{"formula": "the aqueous oxidation of the Si-Si bond of SiH2(NH2)-SiH3 (a cluster model of silicon-rich nitride) by HO2⁻", "case": "3 further explicit waters, etchant at 1 mol/L, multistep oxidation", "xc": "ωB97M-V/SMD//B3LYP-D4", "remark": "this method missed its lab check; probably overstates the barrier, as another protonated group would leave first", "gas-phase electronic part of the Gibbs energy barrier at 25 °C [kJ/mol]": -51.2, "continuum solvation part of the Gibbs energy barrier at 25 °C [kJ/mol]": 96.7, "zero-point part of the Gibbs energy barrier at 25 °C [kJ/mol]": -2.6, "thermal enthalpy part of the Gibbs energy barrier at 25 °C [kJ/mol]": -3.6, "entropic (-TΔS) part of the Gibbs energy barrier at 25 °C [kJ/mol]": 9.0}
{"formula": "gas-phase reaction of RhCl(CO) with PH3 giving the oxidative-addition product RhH(PH2)Cl(CO)", "xc": "ωB97M-V//ωB97X-D3(BJ)", "remark": "this method missed its lab check on activation energies", "activation enthalpy at 298 K (from separated reactants, singlet path) [kJ/mol]": -63.9}
{"formula": "gas-phase dissociative ionization e⁻ + Sn(nBu)Cl2 → SnCl2 + nBu⁺ (rearranged) + 2 e⁻", "xc": "CCSD(T)//ωB97X-D3(BJ)", "remark": "not checked against measurements", "thermochemical threshold energy at 0 K [eV]": 8.03}
{"formula": "SrTiO3 in the perovskite structure with 6 Ba and 6 Zr substituting for Sr and Ti, respectively, per 8 f.u.", "case": "quasi-random site occupation (one cell), zero-stress geometry", "xc": "GGA-PBEsol", "remark": "not checked against measurements", "energy relative to 0.25 perovskite SrTiO3 + 0.75 perovskite BaZrO3 [meV per formula unit]": 98.6}
{"formula": "Ta", "sg": "Im-3m", "case": "interstitial Li", "xc": "PBEsol on r2SCAN geometries", "remark": "not checked against measurements", "solution energy (against bulk Li) [eV]": 4.21}
{"formula": "reaction Ni(CH2CHCH2)(Cp)* → Ni(CH2CHCH2)* + (Cp)* on Al/Ni-terminated NiAl(110) precovered with 4.3 C2H5 per nm²", "case": "0.94 nm² of surface per periodic cell", "xc": "harmonic transition-state theory on RPBE//rev-vdW-DF2", "remark": "the layer rearranges into a higher form than its reference, and a lower one may exist; a lower path, on which other bonds change too, may exist; a lower path may have been missed; only an estimate, as no saddle converged; may be too fast, as any rise to the separated fragments isn't counted; the reactant is unbound in this method, so this means little", "log10 of the forward rate constant in s⁻¹ (200 °C)": -27.0, "log10 of the forward rate constant in s⁻¹ (300 °C)": -20.2, "log10 of the forward rate constant in s⁻¹ (400 °C)": -15.4}
{"formula": "H interstitial in amorphous In-Hf-Zn-O (In:Hf:Zn = 3:1:2)", "xc": "HISS", "remark": "a learned potential made the glass; not checked against measurements", "standard deviation over samples of the transition level (+1/-1, between each charge's most stable site, counting only the hydride at -1) [eV]": 0.16}
{"formula": "V impurity at the coincidence interface of (111)-oriented Cu and (0001)-oriented Ru", "case": "replacing one Cu atom 3.2 Å from the interface, one solute per 0.72 nm², 13:12 commensurate surface cells, twist angle 16.1°, in-plane strains of -2.7% and -2.7% in Ru", "xc": "r²SCAN", "remark": "not checked against measurements; an idealized interface, with no sites tried inside the Ru", "segregation energy from a substitutional site in bulk Cu (negative if bound) [eV]": -0.10}
{"formula": "dissociation of adsorbed AlH(CH3)2 into adsorbed Al(CH3)2 and H on the Cl-covered, Al-terminated Al3Ta(110) surface (8.6 Cl nm⁻²)", "case": "1.4 nm² of surface per periodic cell", "xc": "optB88-vdW//rev-vdW-DF2", "remark": "the same calculation in rev-vdW-DF2 missed its lab check on clean surfaces' barriers; the layer has a lower arrangement that the search missed; the surface itself rearranges; counts from the reactant's rearranged layer; may include a further rebuilding of the surface; the barrier may be too low, as DFT didn't follow the whole path; it binds differently on the clean surface", "energy of the transition state less that on the clean surface, both relative to the gas [eV]": 0.21}
{"formula": "BH3* → BH2* + H* on acac-precovered Ru(10-15) (1.8 acac/nm²)", "case": "1.69 nm² cell, acac: acetylacetonate", "xc": "harmonic transition-state theory on optB88-vdW//rev-vdW-DF2", "remark": "the same calculation in rev-vdW-DF2 missed its lab check on clean surfaces' barriers; the barrier may be too high, as the path starts above the reactants' lowest state; any barrier to entering the layer is left out", "log10 of the reaction probability per collision from the gas (300 °C, if the layer doesn't block it)": 0.0}
{"formula": "TaP", "sg": "I41md", "case": "free-standing 0.57 nm thick (001) film, 4 atomic layers, unlike faces with the top one Ta-terminated, with 9 H atoms/nm² adsorbed in an ordered layer on the top face, 300 K, current along the less conductive in-plane <100> axis", "xc": "PBEsol + non-self-consistent spin-orbit coupling on rescaled r2SCAN geometries", "remark": "not checked against measurements; the relaxation wasn't fully converged; functionals differ widely on its moments", "ballistic conductance per width [G₀/nm]": 3.26, "ballistic conductance per cross-sectional area [×10¹⁵ S/m²]": 0.446, "ratio to the bulk's ballistic conductance per area": 12.5, "ratio to the bulk's conductivity (at the same constant relaxation time)": 7.35}
{"formula": "sapphire (Al2O3)", "case": "Ca–Ge complex (Ca_Al–Ge_Al), charge -1, spin 1/2, about C3 symmetry, nucleus: O with 2 Al at 1.82 to 1.84 Å, 1 Ge at 2.02 Å and 1 Ca at 2.29 Å, 2.02 Å from the atom with the most spin, mean of 3 alike", "xc": "HSE", "remark": "this charge is never the stable one", "net p spin on the atom (in its PAW sphere) [electrons]": 0.048}
{"formula": "surface step Zn(C2H5)(acac)* → Zn(acac)* + C2H5* on the Co(0001) surface", "case": "acac: acetylacetonate", "xc": "r2SCAN+rVV10//rev-vdW-DF2", "remark": "the same calculation in rev-vdW-DF2 missed its lab check", "energy of the transition state relative to the gas-phase reactant [eV]": -1.82}
{"formula": "nitrided SiO2 on Si(001)", "case": "Si atom (bonded to 1 H at 1.52 Å, 1 O at 1.65 Å and 2 Si at 2.33 to 2.34 Å; bonded to the added H; 1.3 Å into the Si from the interface) at a regular Si-Si bond with added H and OH (charge 0; 1.0 Å into the Si from the interface) in a stack", "xc": "HSE06 ΔSCF", "remark": "atoms' shifts narrowly missed their lab check; one small model of the interface; the frozen core made Si's shifts 12% too large in test molecules", "core-level Si 2p binding-energy shift (relative to the same atom without the defect) [eV]": 0.12}
{"formula": "clean GaAs (111)B substrate with the (2×2) surface structure", "case": "neutral Sn atom on Ga's site, cell cross-section 1.66 nm² parallel to the surface", "xc": "r2SCAN+rVV10", "mean length of the Sn atom's bonds to the host (in the second atomic layer) [Å]": 2.63, "mean length of the Sn atom's bonds to the host (in the fourth atomic layer) [Å]": 2.60, "mean length of the Sn atom's bonds to the host (in the sixth atomic layer) [Å]": 2.60}
{"formula": "a-In-Zn-O (cation ratio In:Zn = 1:2)", "case": "O atom (bonded to 4 Zn; 2.62 Å from the defect) at interstitial H (charge -1; as a hydroxyl; nearest metals Zn at 2.4 Å, Zn at 2.5 Å, Zn at 2.5 Å, Zn at 2.5 Å and In at 3.1 Å)", "xc": "r²SCAN", "remark": "not checked against measurements; a learned potential made the glass; it may ionize in a larger cell; metals trap two of the electrons, and in HSE06 such forms are almost never as stable as charge +1; includes a lasting rearrangement of the glass; without the cell's charged background, about 0.2 eV higher per unit of positive charge; with the core hole its sign may differ", "initial-state O 1s binding-energy shift (relative to its element's mean in the defect-free film) [eV]": -0.30, "initial-state O 1s binding-energy shift (relative to the same atom without the defect) [eV]": 0.04}
{"formula": "bare monoclinic HfO2(-111)", "case": "N atom (in C4H10N; bonded to 2 C, and to Hf of the surface) of the adsorbed product of the step SiH2(NEt2)2 → SiH2(NEt2)* + NEt2*, coverage 0.76 per nm²", "xc": "PBEsol ΔSCF on r2SCAN+rVV10 geometries", "remark": "not checked against measurements; the product may have lower forms", "core-level N 1s binding-energy shift (relative to N bonded to 2 C and Si in gaseous SiH2(NEt2)2) [eV]": -1.57}
{"formula": "short-circuited Ir(110)/HfO2(001)/Ir(110) capacitor with a monoclinic (P21/c) film", "case": "film of 8 cation layers held to the polar phase's cell, 2-fold axis a along the polar phase's long axis, face-centred cubic Ir in-plane strained to the film, abrupt, single domain", "xc": "RPBE on r2SCAN+rVV10 geometries", "remark": "the same calculation in HSE06 missed its lab check", "electron barrier (mean of both interfaces) [eV]": 1.95, "hole barrier (mean of both interfaces) [eV]": 2.29}
{"formula": "gas-phase reaction InMe2(GeH3) → InMe2 + GeH3", "xc": "a collision-limit estimate on ωB97M(2)//PBE0-D3(BJ)", "remark": "not checked against measurements", "log10 of an upper bound on the high-pressure rate constant in s⁻¹ (200 °C)": -10.9, "log10 of an upper bound on the high-pressure rate constant in s⁻¹ (300 °C)": -5.9, "log10 of an upper bound on the high-pressure rate constant in s⁻¹ (400 °C)": -2.4}
{"formula": "amorphous In-Ga-Zn oxide (In:Ga:Zn = 1:3:2)", "case": "O atom (neighbours Ga at 1.85 Å (which has 4 O), Zn at 1.93 Å (4 O), In at 2.12 Å (4 O); 2.63 Å from the defect) at an O vacancy (charge +2; the missing O was bonded to 2 Ga; nearest metals Ga at 1.6 Å, Ga at 2.7 Å, Zn at 2.8 Å, Ga at 3.1 Å and In at 3.5 Å), 1 eV broadening, energy scale calibrated to ZnO's measured peak", "xc": "r2SCAN with a full core hole", "remark": "not checked against measurements; a learned potential made the glass; includes a lasting rearrangement of the glass", "peak cross-section of the O K-edge absorption (1st of 3 peaks) [Mb]": 1.05, "peak cross-section of the O K-edge absorption (2nd of 3 peaks) [Mb]": 0.78, "peak cross-section of the O K-edge absorption (3rd of 3 peaks) [Mb]": 0.47}
{"formula": "SiH3N(CH3)2 adsorbed on Br-precovered (6.5 nm⁻²) Si-terminated NbSi2(10-12)", "case": "1.53 nm² of surface per periodic cell", "xc": "rev-vdW-DF2", "remark": "the surface itself rearranges", "C-N bond length within the adsorbate [Å]": 1.46, "N-Si bond length within the adsorbate [Å]": 1.73, "longest Si-H bond length within the adsorbate [Å]": 1.50}
{"formula": "Si-H cleavage by HF2⁻(aq) in Si(SiH3)3-H (cluster model for Si)", "case": "associative pathway, 6 additional explicit waters, etchant concentration 1 mol/L", "xc": "r2SCAN-D4/SMD//B3LYP-D4", "remark": "this method missed its lab check; the change with temperature is unreliable", "log10 of the Eyring rate per bond in s⁻¹ (80 °C, 1 mol/L of etchant)": -2.4}
{"formula": "TiO2 in the rutile structure with 4 Sb in place of Ti and 1 vacant Ti site for every 16 formula units", "case": "most favorable arrangement found, cell and ions relaxed, space group C2/m, axes referred to ideal rutile, a ≤ b", "xc": "PBEsol on r2SCAN+rVV10 geometries", "remark": "not checked against measurements; the rutile cell can't hold a distortion that may lower it", "mean Born effective charge of Sb along a [e]": 5.83, "mean Born effective charge of Sb along b [e]": 5.84, "mean Born effective charge of Sb along c [e]": 5.16, "mean Born effective charge of Ti along a [e]": 5.27, "mean Born effective charge of Ti along b [e]": 5.35, "mean Born effective charge of Ti along c [e]": 7.00}
{"formula": "polar orthorhombic Hf0.5Zr0.5O2 (space group 29) with a cation-site Ce fraction of 12.5%", "case": "(001) film, 0% biaxial strain, Hf14Zr14Ce4O64 SQS cell, homogeneous polarization switching via the tetragonal phase", "xc": "GGA-PBEsol", "remark": "the same calculation in r2SCAN+rVV10 missed its lab check; real films switch at far lower fields", "intrinsic coercive field from the path's steepest slope (forward) [MV/cm]": 9.3, "intrinsic coercive field from the path's steepest slope (backward) [MV/cm]": 8.9}
{"formula": "the reaction HfCp2Cl2(g) + 15/8 SiH3Cl(g) → HfSi(s) + 13/8 CpH(g) + 7/8 SiCl2(g) + 15/16 C2H4(g) + 17/8 HCl(g)", "xc": "rev-vdW-DF2", "remark": "this method missed its lab check, putting depositions too far uphill", "electronic reaction energy [eV]": 4.65, "reaction free energy with each gas at 1 bar (200 °C) [eV]": 2.74, "reaction free energy with each gas at 1 bar (300 °C) [eV]": 2.33, "reaction free energy with each gas at 1 bar (400 °C) [eV]": 1.94}
{"formula": "gas-phase reaction SiH2(CH3)(N(CH3)2) + AlH3 → SiH3N(CH3)2 + AlH2(CH3)", "xc": "r2SCAN-D4//ωB97X-D3(BJ)", "remark": "not checked against measurements", "reaction enthalpy at 298 K [kJ/mol]": 0.8}
{"formula": "Mg3CdTe4", "sg": "No. 215", "case": "Cu dopant on a Cd site (Cu_Cd), alloy with an ordered atomic arrangement", "xc": "r2SCAN+rVV10", "Bader charge of the Cu atom (defect charge +1) [e]": 0.36, "Bader charge of the Cu atom (defect charge 0) [e]": 0.36, "Bader charge of the Cu atom (defect charge -1) [e]": 0.25}
{"formula": "reaction of H3O⁺(aq) with the GaP model cluster Ga(OH)2(H2O)-PH2 that hydrolyzes the Ga–P bond", "case": "1 extra explicit H2O, 1 M etchant, hydrolysis", "xc": "PBE0-D3(BJ)/SMD//B3LYP-D4", "remark": "this method missed its lab check; includes the metal's uptake of water; the metal may hold too few waters; with so few waters the separated reactants lie too high, so the etchant seems too reactive", "Gibbs energy of the product complex relative to the separated reactants (25 °C) [kJ/mol]": -5.9}
{"formula": "W", "sg": "No. 223", "case": "A15-type, sheared along [110] on the (001) plane, remaining stresses relaxed to zero", "xc": "RPBE", "remark": "past the first instability in r2SCAN", "true shear stress (at 28% shear strain) [GPa]": 19.2, "true shear stress (at 31.5% shear strain) [GPa]": 19.4, "true shear stress (at 35% shear strain) [GPa]": 20.1, "true shear stress (at 38.5% shear strain) [GPa]": 20.9, "true shear stress (at 42% shear strain) [GPa]": 21.3, "true shear stress (at 43.8% shear strain) [GPa]": 21.0}
{"formula": "a-InGaZnO (In:Ga:Zn = 4:1:1)", "case": "O atom (bonded to 3 In and 1 Zn; 2.85 Å from the defect) at an O vacancy holding one H (charge -1; as H on metal; the missing O was bonded to 4 In; nearest metals In at 1.9 Å, In at 1.9 Å, In at 2.2 Å, In at 2.7 Å and In at 3.9 Å)", "xc": "LAK on r2SCAN geometries", "remark": "such values missed their lab check; a learned potential made the glass; it may ionize in a larger cell; metals trap two of the electrons, and in HSE06 such forms are almost never as stable as charge +1", "quadrupole coupling C_Q of ¹⁷O [MHz]": 2.51}
{"formula": "Cu in place of one Ti atom 4.5 Å below the Ti(0001) surface", "xc": "rev-vdW-DF2", "remark": "magnetic, but relaxed without spin", "height of Cu above the clean surface's top atoms [Å]": -4.53, "displacement of Cu from the lattice site [Å]": 0.01, "distance from Cu to the nearest Ti [Å]": 2.79, "Bader charge of Cu [e]": -1.28, "largest displacement of a host atom [Å]": 0.12}
{"formula": "regular As-As bond with added H and F near the interface of Al2O3 on As-terminated In0.5Ga0.5As(001)", "case": "1.2 Å deep in In0.5Ga0.5As, interface 1, top As-terminated In0.5Ga0.5As(001)/Al2O3 interface", "xc": "HSE", "remark": "one site in one model", "net spin moment (charge state +1) [μB]": 1, "largest Hirshfeld spin of one atom, on As (charge state +1) [μB]": 0.55}